hydrolytic Si–O bond scission by H3O⁺ in aqueous acid for silicon oxynitride modeled as the SiF3-OSi(NH2)3 cluster (3 further explicit waters, etchant at 1 mol/L, associative path) was studied in ωB97M-V/SMD//B3LYP-D4 (remark: this method missed its lab check), where its ΔG‡ at 25 °C (maximum rise in G from the reactants or any prior minimum) equals 28.7 kJ mol⁻¹ and its log10 of the per-bond transition state theory rate in s⁻¹ at 25 °C in 1 M etchant equals 7.8.
Within PBE0-D3(BJ)/SMD//B3LYP-D4, the aqueous cleavage of the Si-O bond of Si(CH3)3-OSi(OH)3 (a cluster model of a silylated oxide or low-k film) by water (helped by H2PO4⁻) (3 further explicit waters, etchant at 1 mol/L, direct path with no adduct) (remark: this method missed its lab check) is found to have a ΔG‡ at 25 °C (maximum rise in G from the reactants or any prior minimum) of 111.9 kJ mol⁻¹ and a log10 of the per-bond transition state theory rate in s⁻¹ at 25 °C in 1 M etchant of -6.8.
Within ωB97M-V/C-PCM//B3LYP-D4, the splitting of the silicon model compound SiH(SiH3)(OH)-SiH3 at the Si-Si bond by the HF2⁻ anion in water (3 further explicit waters, etchant at 1 mol/L, an alternative to the lowest path found, associative path) (remark: this method missed its lab check) is found to have a ΔG‡ at 25 °C (maximum rise in G from the reactants or any prior minimum) of 64.8 kJ mol⁻¹.
the aqueous cleavage of the Si-O bond of Si(OSi(OH)3)(OH)2-OSi(OH)3 (a cluster model of SiO2) by HF2⁻ (3 further explicit waters, etchant at 1 mol/L, an alternative to the lowest path found, associative path) was studied in ωB97M-V/SMD//B3LYP-D4 (remark: this method missed its lab check), where its ΔG‡ at 25 °C (maximum rise in G from the reactants or any prior minimum) equals 42.6 kJ mol⁻¹.
Within ωB97M-V/SMD//B3LYP-D4, the hydrolysis of Si(OSiH3)2(NH2)-OSiH3 (a SiON cluster model) at the Si-O bond by liquid water (3 further explicit waters, in pure water, associative path) (remark: this method missed its lab check) is found to have a ΔG‡ at 25 °C (maximum rise in G from the reactants or any prior minimum) of 83.4 kJ mol⁻¹ and a log10 k (Eyring, per bond, k in s⁻¹, 25 °C, pure water) of -1.8.
the reaction in which OH⁻ cleaves the B–O bond of the borosilicate glass model fragment BF2-OSi(OH)3 in an aqueous medium (3 further explicit waters, etchant at 1 mol/L, an alternative to the lowest path found, associative path) was studied in r2SCAN-D4/SMD//B3LYP-D4 (remark: this method missed its lab check; rough, as a constrained structure stands in for a saddle), where its ΔG‡ at 25 °C (maximum rise in G from the reactants or any prior minimum) equals 88.9 kJ mol⁻¹.
Within ωB97M-V/C-PCM//B3LYP-D4, the aqueous cleavage of the Si-Si bond of Si(OSiH3)(SiH3)(OH)-SiH3 (a cluster model of silicon with oxygen) by OH⁻ (3 further explicit waters, etchant at 1 mol/L, associative path) (remark: this method missed its lab check) is found to have a ΔG‡ at 25 °C (maximum rise in G from the reactants or any prior minimum) of 47.5 kJ mol⁻¹ and a log10 of the per-bond transition state theory rate in s⁻¹ at 25 °C in 1 M etchant of 4.5.
Within LC-ωPBE-D3(BJ)/SMD//B3LYP-D4, the aqueous cleavage of the Ge-Si bond of GeH(GeH3)2-SiH3 (a cluster model of SiGe) by water (3 further explicit waters, in pure water, direct path with no adduct) (remark: this method missed its lab check; ωB97M-V's barriers for Ge and SiGe are far above those from measured etch rates) is found to have a ΔG‡ at 25 °C (maximum rise in G from the reactants or any prior minimum) of 215.9 kJ mol⁻¹ and a log10 k (Eyring, per bond, k in s⁻¹, 25 °C, pure water) of -25.0.
aqueous-phase Si–C scission by HF2⁻ in the Si(OH)3-CH(SiH3)2 cluster model of SiC or SiCO (3 further explicit waters, etchant at 1 mol/L, associative path) was studied in ωB97M-V/SMD//B3LYP-D4 (remark: this method missed its lab check), where its ΔG‡ at 25 °C (maximum rise in G from the reactants or any prior minimum) equals 118.0 kJ mol⁻¹, its log10 of the per-bond transition state theory rate in s⁻¹ at 25 °C in 1 M etchant equals -7.9 and its per-bond log_10(k_TST/L mol⁻¹ s⁻¹) at 25 °C in the dilute limit equals -7.9.
the Si–Br bond-breaking reaction of SiH2(SiH3)–Br, a cluster model for Si following halogen-based etching, with OH⁻(aq) (3 further explicit waters, etchant at 1 mol/L, direct path with no adduct) was studied in DLPNO-CCSD(T)/CBS//B3LYP-D4 plus ωB97M-V/SMD solvation (remark: this method missed its lab check; rough, as its top isn't a saddle), where its ΔG‡ at 25 °C (maximum rise in G from the reactants or any prior minimum) equals 33.9 kJ mol⁻¹ and its log10 of the per-bond transition state theory rate in s⁻¹ at 25 °C in 1 M etchant equals 6.9.
Within LC-ωPBE-D3(BJ)/SMD//B3LYP-D4, the aqueous cleavage of the P-O bond of [PH(O)2-OPH(O)2]²⁻ by water (3 further explicit waters, in pure water, associative path) (remark: this method missed its lab check; continuum solvation is poor at so high a charge) is found to have a ΔG‡ at 25 °C (maximum rise in G from the reactants or any prior minimum) of 127.8 kJ mol⁻¹ and a log10 k (Eyring, per bond, k in s⁻¹, 25 °C, pure water) of -9.6.
Within ωB97M-V/SMD//B3LYP-D4, aqueous-phase Ge–H bond breaking by F⁻ attack on a Ge(GeH3)(OH)2–H cluster representing germanium (3 further explicit waters, etchant at 1 mol/L, associative path) (remark: this method missed its lab check; ωB97M-V's barriers for Ge and SiGe are far above those from measured etch rates) is found to have a ΔG‡ at 25 °C (maximum rise in G from the reactants or any prior minimum) of 146.3 kJ mol⁻¹, a log10 of the per-bond transition state theory rate in s⁻¹ at 25 °C in 1 M etchant of -12.8 and a per-bond log_10(k_TST/L mol⁻¹ s⁻¹) at 25 °C in the dilute limit of -12.8.